Computed values

Task: estimate the r²SCAN+D3(BJ) result for In2IClBr4 in P1.
Answer: frequency of the lowest Γ-point optical mode (negative values denote imaginary frequencies) 48.21 cm^-1